Simulation summary

AmCu6O8Cl [Fm-3m, No. 225]
functional: r2SCAN+U
Cu-3d N(EF) per eV per Cu atom: 0.027
Am-6d N(EF) per eV per Am atom: 0.001
Am-5f N(EF) per eV per Am atom: 1.15
Cl-3p N(EF) per eV per Cl atom: 0.008
O-2p N(EF) per eV per O atom: 0.13

YCaB12 [Fm-3m, No. 225]
functional: DFT (r2SCAN)
Ca-3d N(EF) per eV per Ca atom: 0.088
Y-4d N(EF) per eV per Y atom: 0.38
B-2p N(EF) per eV per B atom: 0.038

RhNiO4 [I41md, No. 109]
functional: r2SCAN+U
Ni-3d N(EF) per eV per Ni atom: 0.32
Rh-4d N(EF) per eV per Rh atom: 0.77
O-2p N(EF) per eV per O atom: 0.42

Co4Y5 [C2/m, No. 12]
functional: DFT (r2SCAN)
Y-4d N(EF) per eV per Y atom: 0.52
Co-3d N(EF) per eV per Co atom: 0.37

AuRh2Ca6 [Immm, No. 71]
functional: DFT (r2SCAN)
Ca-3d N(EF) per eV per Ca atom: 0.35
Rh-4d N(EF) per eV per Rh atom: 0.31
Au-5d N(EF) per eV per Au atom: 0.037

Heusler InCu2Tm
functional: DFT (r2SCAN)
Tm-5d N(EF) per eV per Tm atom: 0.66
Cu-3d N(EF) per eV per Cu atom: 0.083
In-5s N(EF) per eV per In atom: 0.016
In-5p N(EF) per eV per In atom: 0.30

ordered BaMg2In0.5Ga1.5 [P-4m2, No. 115]
functional: DFT (r2SCAN)
Ba-5d N(EF) per eV per Ba atom: 0.75
In-5s N(EF) per eV per In atom: 0.053
In-5p N(EF) per eV per In atom: 0.58
Ga-4s N(EF) per eV per Ga atom: 0.038
Ga-4p N(EF) per eV per Ga atom: 0.93

Zr2As [P-62m]
functional: DFT (r2SCAN)
Zr-4d N(EF) per eV per Zr atom: 0.95
As-4s N(EF) per eV per As atom: 0.010
As-4p N(EF) per eV per As atom: 0.12

InPdCoSc [F-43m, No. 216]
functional: DFT (r2SCAN)
Sc-3d N(EF) per eV per Sc atom: 0.50
Co-3d N(EF) per eV per Co atom: 0.22
Pd-4d N(EF) per eV per Pd atom: 0.13
In-5s N(EF) per eV per In atom: 0.025
In-5p N(EF) per eV per In atom: 0.28

V5Te8 [C2/m]
functional: r2SCAN+rVV10
V-3d N(EF) per eV per V atom: 0.76
Te-5s N(EF) per eV per Te atom: 0.006
Te-5p N(EF) per eV per Te atom: 0.14

ZrHf2CaN4 [Imma, No. 74]
functional: DFT (r2SCAN)
Ca-3d N(EF) per eV per Ca atom: 0.12
Hf-5d N(EF) per eV per Hf atom: 0.28
Zr-4d N(EF) per eV per Zr atom: 0.58
N-2p N(EF) per eV per N atom: 0.078

Zr2CBi2 [R-3m]
functional: r2SCAN+rVV10
Zr-4d N(EF) per eV per Zr atom: 0.45
C-2p N(EF) per eV per C atom: 0.056
Bi-6s N(EF) per eV per Bi atom: 0.018
Bi-6p N(EF) per eV per Bi atom: 0.28

Y3ScRh4 [P4/mmm]
functional: DFT (r2SCAN)
Y-4d N(EF) per eV per Y atom: 0.26
Sc-3d N(EF) per eV per Sc atom: 0.25
Rh-4d N(EF) per eV per Rh atom: 0.35

SnGa2Sc5 [I4/mcm, No. 140]
functional: DFT (r2SCAN)
Sc-3d N(EF) per eV per Sc atom: 0.87
Ga-4s N(EF) per eV per Ga atom: 0.014
Ga-4p N(EF) per eV per Ga atom: 0.18
Sn-5s N(EF) per eV per Sn atom: 0.003
Sn-5p N(EF) per eV per Sn atom: 0.046

AlY2Si [Amm2, No. 38]
functional: DFT (r2SCAN)
Y-4d N(EF) per eV per Y atom: 0.49
Al-3p N(EF) per eV per Al atom: 0.19
Si-3p N(EF) per eV per Si atom: 0.087

MgTiPdPt [F-43m]
functional: DFT (r2SCAN)
Ti-3d N(EF) per eV per Ti atom: 1.44
Pd-4d N(EF) per eV per Pd atom: 0.34
Pt-5d N(EF) per eV per Pt atom: 0.40